Computed values

Within DFT-r2SCAN, HfPt₂Se₅Te(010) surface (#8) (t_film = 5.6 Å) is found to have a work function of 5.2 eV.
In3Al2P3As2 (Cm) was studied in DFT-PBE, where its theoretical widest gap near the Fermi level equals 0.499 eV and its theoretical gap between filled and empty levels equals 0.499 eV.
Ge₇Si (#215) was studied in MACE-MPA-0 (machine-learned potential), where its volume equals 23 Å³ per atom.
Within DFT-PBE, the (100) surface of Ni3Sn (Pmmn) (4.3 Å film) is found to have a surface energy of 1.3 J/m².